First-principles data

Formula  Symmetry  System  Method  Remark  Result
Al2Rh4O9  P321  -  hybrid DFT (HSE06)  -  volume 10 Å³/atom
yttrium oxysulphide  P6₃/mmc  temperature: 300  Boltzmann equation in PET-MAD, on a structure that the potential relaxed and DFT didn't  -  share of the lattice thermal conductivity that is tunnelling between modes at 300 K by the Boltzmann equation in a learned potential 1.28 %; share of the heat-carrying phonons' scattering that is by four-phonon collisions at 300 K by the Boltzmann equation in a learned potential 3.0 %; free path beyond which half of the heat is carried at 300 K by the Boltzmann equation in a learned potential 31.5 nm; lattice thermal conductivity along a at 300 K by the Boltzmann equation in a learned potential 14.62 W/(m K); lattice thermal conductivity along b at 300 K by the Boltzmann equation in a learned potential 14.62 W/(m K); lattice thermal conductivity along c at 300 K by the Boltzmann equation in a learned potential 9.29 W/(m K)
cadmium orthosilicate  R-3  -  r²SCAN0  -  volume 15 Å³/atom
Ge₅AsTe₄  I4/mmm  (001) slab  r²SCAN+rVV10  -  surface energy 0.3 J/m2
Be₂CuBS₄  Pmn2₁  -  DFT (PBEsol)  without LO-TO splitting  top optical phonon 690 cm-1
ordered Al₂Ge₀.₅Si₀.₅As₂  R3m  temperature: 300  hybrid DFT (HSE06)  -  lattice thermal conductivity in its best direction at 300 K by the Boltzmann equation in HSE06 82.36 W/(m K); mean lattice thermal conductivity with one isotope of each element at 300 K by the Boltzmann equation in HSE06 79.26 W/(m K); share of the heat-carrying phonons' scattering that is by four-phonon collisions at 300 K by the Boltzmann equation in HSE06 16.5 %; free path beyond which half of the heat is carried at 300 K by the Boltzmann equation in HSE06 362.5 nm; lattice thermal conductivity along a at 300 K by the Boltzmann equation in HSE06 82.36 W/(m K); lattice thermal conductivity along b at 300 K by the Boltzmann equation in HSE06 82.36 W/(m K)
Sr3ScAs3  Cmce  -  hybrid DFT (HSE06)  -  computed band gap 1.9 eV
GeTe2  I-42d  -  r²SCAN+rVV10  -  density 5.36 g/cm³; energy above competing phases 25 meV/atom; cohesive energy 3.04 eV/atom
MgY₃N  Pm-3m  -  DFT (r2SCAN)  -  width of the hyperbolic range of photon energy 0.00 eV; chroma C* 2; lightness L* 73; redness a* -2; yellowness b* 0.0; least plasma energy over polarisations 1.79 eV
NbTi₆CN₆  R3m  -  anisotropic Eliashberg theory in PBEsol  -  superconducting temperature by anisotropic Eliashberg theory 11.1 K
Sc₂SrS₄  Pnma  -  Meep, on r²SCAN with the gap of HSE06  -  wire-grid extinction ratio at 193 nm 31.2 dB; wire-grid transmittance at 193 nm 27 %
FeDyB₄  Pbam  -  DFT (r2SCAN)  -  density 7.59 g/cm³; energy above competing phases -31 meV/atom; states at Fermi level 0.20 per eV per atom
Lu₄GeAs₃  Pm-3m  -  DFT (r2SCAN)  -  volume 23 Å³/atom
LaY3Rh3PtSbTe3  R3m  -  hybrid DFT (HSE06)  -  computed least direct gap 0.82 eV
Sc₄ON₃  Pm-3m  -  DFT (r2SCAN)  -  bulk modulus 211 GPa
Ni₃Y₄PbO₁₄  R-3m  -  r²SCAN+U  -  shear modulus 103 GPa; Young's modulus 262 GPa
TcMoNb₂B₆  Amm2  -  DFT (r2SCAN)  -  net moment 0.0 μB/atom
In₂AuLa₃Se₈  I-42d  -  DFT (r2SCAN)  -  net moment 0.0 μB/atom
TaHfCu₆Te₇I  R3m  -  DFT (r2SCAN)  -  energy of formation -0.4 eV/atom
GaSiPN4  R-3  -  first-order quasi-harmonic phonons in HSE06 (with r²SCAN's k-mesh correction)  -  thermal expansion along a at 300 K by HSE06 1.2 10⁻⁶/K; thermal expansion along b at 300 K by HSE06 1.2 10⁻⁶/K; thermal expansion along c at 300 K by HSE06 2.0 10⁻⁶/K; share of the positive part of the expansion at 300 K that modes with a negative Grüneisen parameter cancel, by HSE06 9 %; highest thermal expansion in any direction at 300 K by HSE06 2.0 10⁻⁶/K; lowest thermal expansion in any direction at 300 K by HSE06 1.2 10⁻⁶/K
CuAgO₂  C2/m  -  hybrid DFT (HSE06)  -  computed band gap 1.1 eV
Pt₃SrSi  P4mm  -  DFT (PBEsol)  -  energy of formation -0.9 eV/atom
BeCu₂O₃  Pmmn  -  r²SCAN+U+rVV10  -  energy of formation -1.3 eV/atom
Bi₃Ca₂Ba  P-62m  -  r²SCAN with the coupling to phonons  -  Sommerfeld coefficient γ in r2SCAN 3.36 mJ/(mol K²)